First-principles data

formula  space group  case  theory  remark  result  observed
TaVCrC₂  R3m  -  DFT-r2SCAN  -  ΔEf -0.4 eV/atom  -
AgCr₄AlS₈  F4̄3m  -  HISS  not the ground state  calculated maximum bandgap in the neighbourhood of the Fermi energy 2.354 eV; calculated electronic gap between occupied and empty levels 2.354 eV; maximum local spin moment 3.001 μ_B  -
Zr₃CP  Cmcm  -  PET-OMAD-S (machine-learned potential)  -  volume 16 A^3/atom  -
LaAg₈Te₆  R3̄  Sb_Ag center (7-fold site), 1 out of 16  r²SCAN+rVV10  -  mean density of states in a window of roughly ±0.4 eV centred on EF 0.073 states/eV per atom  -
Hf6VBi2  P31m  Sn substituting for Bi, 1 in 6  DFT-HSE06  -  energy of substitution -0.5 eV  -
(100)-oriented Cd₂OSe surface  Cmc2₁  9.3 Å thick film  DFT-HSE06  -  calculated minimum direct band gap 1.557 eV  -
Ti3Nb  Amm2  -  DFT-HSE06  -  calculated VBM–CBM gap 0.0 eV  Ti3Nb (phase not stated): band gap = 0 eV (a metal, no gap)
WRh3  Pmmn  (100) surface, 4.3 Å film  r²SCAN+SOC  doubtful: it includes the strain energy of another functional's geometry  surface energy σ 2.5 J/m2  -